Task: estimate the DFT-r2SCAN result for SiS$_{2}$ (silicon disulfide) in P4$_{2}$/nmc (remark: doubtful: it includes the strain energy of another functional's geometry).
Answer: ΔE relative to I-42d 51.93 meV per atom

Q: What does DFT (LDA) give for AlInN$_{2}$ in P3m1 (remark: doubtful: it includes the strain energy of another functional's geometry)?
A: The ΔE relative to I-42d is 89.90 meV per atom.